Calculated properties

Calculations on Sr2RuNbO6 (P4/mmm) (+2% uniaxial strain along [001]) with PBEsol yield a mean ε_trans of -0.493 %.
Calculations on W₄SSe₇ (Pm, monoclinic) with PET-OMAD-S+D3(BJ) (machine-learned potential) yield a V/N of 19 Å³/atom.